crystal & space group & method & result \\
\hline
BaBi$_2$As$_2$ & No. 166 & r2SCAN+rVV10 & imaginary part of the dielectric constant due to interband transitions at 0.5 eV 56; imaginary part of the dielectric constant due to interband transitions at 0.75 eV 37; imaginary part of the dielectric constant due to interband transitions at 1 eV 19; imaginary part of the dielectric constant due to interband transitions at 1.25 eV 11; imaginary part of the dielectric constant due to interband transitions at 1.5 eV 11; imaginary part of the dielectric constant due to interband transitions at 2 eV 14 \\
LiMg$_2$In$_3$ & No. 65 & DFT-r2SCAN & average QTAIM atomic volume of Li 4.1 Å3; average QTAIM atomic volume of Mg 8.1 Å3; average QTAIM atomic volume of In 37.0 Å3 \\
Na$_3$Ca$_2$PaS$_6$ & No. 12 & DFT-r2SCAN & main component V$_{zz}$ of the EFG tensor at Ca 0.84 ×10²¹ V/m²; asymmetry parameter of the electric field gradient at Ca 0.12; magnitude of the Ca quadrupole coupling constant 0.826 MHz; highest Ca NQR frequency 0.177 MHz; main component V$_{zz}$ of the EFG tensor at Pa 5.64 ×10²¹ V/m²; asymmetry parameter of the electric field gradient at Pa 0.51 \\
LaPd$_4$Au & No. 65 & DFT-r2SCAN & 11 component of the elastic stiffness tensor in Voigt notation 192 GPa; 12 component of the elastic stiffness tensor in Voigt notation 114 GPa; 13 component of the elastic stiffness tensor in Voigt notation 93.3 GPa; 22 component of the elastic stiffness tensor in Voigt notation 210 GPa; 23 component of the elastic stiffness tensor in Voigt notation 91.4 GPa; 33 component of the elastic stiffness tensor in Voigt notation 232 GPa \\
monoclinic Br$_{4}$Cl$_{2}$Rb$_{2}$Th & C2/m & r2SCAN+rVV10 & formation energy from the elements -2.17 eV/atom \\
tetragonal Mn$_{4}$P$_{2}$Y & P4$_{2}$/mnm & DFT-r2SCAN & occupation n_4d per Y atom 2.4; occupied Y 4d band center relative to the Fermi level -3.17 eV; occupation n_3d per Mn atom 5.7; occupied Mn 3d band center relative to the Fermi level -2.88 eV; occupation n_3p per P atom 4.0; occupied P 3p band center relative to the Fermi level -4.81 eV \\
Cs3Rb2InBr6 & C2/m & r2SCAN+rVV10 & d$_{NN}$(In–Br) 3.35 Å; d$_{NN}$(Rb–Br) 3.41 Å; d$_{NN}$(Cs–Br) 3.56 Å \\
AgZn2 & Fd-3m & DFT-r2SCAN & imaginary part of the dielectric constant due to interband transitions at 3 eV 13; imaginary part of the dielectric constant due to interband transitions at 5 eV 3.7 \\
HfVCAs & No. 186 & DFT-r2SCAN & theoretical electronic band gap E$_g$ with SOC included 0.00 eV \\
Sr$_2$Pd$_3$ZnGa$_4$ & No. 115 & DFT-r2SCAN & average QTAIM atomic volume of Sr 18.6 Å3; average QTAIM atomic volume of Pd 24.0 Å3; average QTAIM atomic volume of Zn 18.0 Å3; average QTAIM atomic volume of Ga 18.3 Å3 \\
Cs$_6$Ho$_{21}$S$_{34}$Cl & No. 12 & r2SCAN+rVV10 & VBM-referenced center of mass of the occupied Cl 3p partial DOS -1.91 eV \\
La2NiMnO6 & P21/c & DFT-HSE06 & theoretical minimum direct energy gap 3.34 eV \\